DFT results

RPBE//rev-vdW-DF2 predicts that the decomposition of chemisorbed or physisorbed SiFCH3 to surface-bound SiCH3 and F on Co/Si-terminated CoSi2(110) has a reaction barrier measured from the adsorbed reactant of 0.64 eV.